YGdAs2 in R-3m; DFT (PBEsol); ΔEf -1.6 eV per atom
MoV2Se6 in P-1; rVV10; ΔEf -0.6 eV per atom
Zn2BeMgSe4 in Ama2; r2SCAN meta-GGA; ΔEf -1.0 eV per atom
Mg6Ca3Sb2NAs3 in P31m; DFT (PBEsol); ΔEf -0.8 eV per atom
HgSn3Pb2Te6 in C2/m; DFT (PBEsol); ΔEf -0.3 eV per atom
HfSiC2 in P-4m2; PET-MAD-S 1.6 (machine-learned potential); ΔEf -0.1 eV per atom
W2V6Ti3Ta in R-3m, R-3m ordering, 38% unlike pairs; r2SCAN meta-GGA; ΔEf 0.0 eV per atom
ScCsS2 in R-3m; LAK; ΔEf -2.0 eV per atom
La2GeBr2 in P-3m1; rev-vdW-DF2; ΔEf -1.7 eV per atom
SnMo4STe9 in Cm; r²SCAN+rVV10; ΔEf -0.3 eV per atom
SbGaCl6 in R-3; HSE06 hybrid DFT; ΔEf -0.9 eV per atom
Al5N3As2 in Cm; MACE-MPA-0 (machine-learned potential); ΔEf -0.9 eV per atom